Computed values

Br substituting for Te in 1T-HfTe2 in P-3m1 (1 in 18) was studied in PET-MAD-S 1.6 (machine-learned potential) (remark: doubtful: it includes the strain energy of another functional's geometry), where its substitution energy equals -0.9 eV.
Within DFT-PBEsol, As_{Al} in Co2AlSi2 in P-3m1 (site fraction 1/6) is found to have a substitution energy of 1.2 eV.
Within r2SCAN+SOC, Lu_{Sc} (next to 4 As and 2 Se) in Sc5As2Se2 in Cmce (site fraction 1/20) (remark: doubtful: it includes the strain energy of another functional's geometry) is found to have a substitution energy of 0.4 eV.
K substituting for La (12-fold site) in La2Sn5 in P2/m (1 in 8) was studied in DFT-PBEsol (remark: doubtful), where its substitution energy equals 2.4 eV.